First-principles data

rev-vdW-DF2 run on Al(CH3)2BrCl_ads → Al(CH3)2Cl_ads + Br_ads on aluminum-terminated Al3Ta(110) finished: breaking Al-Br bond distance at the TS = 2.85 angstrom, modulus of the imaginary harmonic frequency of the transition structure on a rigid slab = 58 1/cm, transition-state net Bader charge of the adsorbate = -0.96 e, zero-point vibrational energy correction to the forward reaction barrier = -0.01 eV
rev-vdW-DF2 run on Al(N(CH3)2)Br2(ad) dissociation to Al(N(CH3)2)Br(ad) + Br(ad) over Al3Ti(110) (Al termination) finished: breaking Al-Br bond distance at the TS = 3.27 angstrom, modulus of the imaginary harmonic frequency of the transition structure on a rigid slab = 37 1/cm, transition-state net Bader charge of the adsorbate = -1.31 e, zero-point vibrational energy correction to the forward reaction barrier = -0.01 eV
rev-vdW-DF2 run on surface dissociation step Al(CH3)Br2* + * → Al(CH3)Br* + Br* on Al/Sc-terminated Al3Sc(111) finished: breaking Al-Br bond distance at the TS = 3.32 angstrom, modulus of the imaginary harmonic frequency of the transition structure on a rigid slab = 30 1/cm, transition-state net Bader charge of the adsorbate = -0.90 e, zero-point vibrational energy correction to the forward reaction barrier = 0.00 eV
rev-vdW-DF2 run on decomposition AlH(CH3)2Br* → AlH(CH3)2* + Br* over Al-terminated γ-TiAl(110) (remark: the barrier may be far too high, as the path may not begin at the reactant's lowest pose; an earlier saddle may be higher) finished: breaking Al-Br bond distance at the TS = 3.27 angstrom, modulus of the imaginary harmonic frequency of the transition structure on a rigid slab = 8 1/cm, transition-state net Bader charge of the adsorbate = -1.27 e, zero-point vibrational energy correction to the forward reaction barrier = 0.02 eV